Simulation summary

| crystal | space group | theory | wavelength (dip in reflectance) [nm] | reflectance (dip in reflectance) [%] |
|---|---|---|---|---|
| Ca2PdAs2 | C2/m | r²SCAN | 430 | 38 |